First-principles data

* solid Mg(C5Me5)2, molecular crystal, SG P21/c, 6 f.u./primitive cell: rev-vdW-DF2 Mg-C bond length (avg.) 2.302 Å, intermolecular d$_{min}$(C···H) 2.62 Å, nearest H–H distance between neighbouring molecules 2.14 Å, nearest C–C distance between neighbouring molecules 3.34 Å